Simulation summary

Crystal & Space group & Functional & Result \\
\hline
tetragonal Ga$_{10}$PtLa$_2$ & I4/mmm & r²SCAN & E$_{form}$ -0.6 eV atom⁻¹ \\
rhombohedral Pt$_6$Ba$_2$BAs & R-3m & r²SCAN & atomic volume 20 Å³/atom \\
orthorhombic MnZnO$_3$ & Pnma & HSE06 & max. abs. magnetic moment per Mn atom (within atomic spheres) 2.65 μB \\
orthorhombic Sn$_5$GaAu$_4$ & Immm & r²SCAN & absorption cross section per unit volume of a small sphere in water from 400 to 700 nm 14 μm²/μm³; absorption cross section per unit volume of a small sphere in water from 700 to 1350 nm 2.5 μm²/μm³ \\
monoclinic CuSr$_5$ & Cm & r²SCAN & volume magnetization μ$_{0M}$ 0.026 T; P(E$_F$) -6 % \\
cubic PuGeF$_6$ & Fm-3m & r²SCAN & energy above hull (E$_{hull}$) 225 meV/atom; cohesive energy 4.66 eV atom⁻¹; volumetric mass density 4.29 g/cm^3; ΔE$_f$ with SOC -3.121 eV atom⁻¹ \\
rhombohedral Tc$_3$CrLi$_2$O$_8$ & R3m & r2SCAN+U shifted to the HSE06 gap & calculated absorption threshold measured from the band-gap energy 0.28 eV; photon energy hν at the 10 per micron onset of direct absorption 1.10 eV; optical absorption coefficient for vertical transitions at a wavelength of 589 nm 5.1 per μm; limiting efficiency of a 0.5-micrometre-thick solar cell based on the direct absorption spectrum 18.1 % \\
ScV2Ru3 & P4/mmm & r²SCAN & reflectance at 450 nm 65 %; reflectance at 550 nm 66 %; reflectance at 633 nm 62 %; reflectance at 650 nm 62 % \\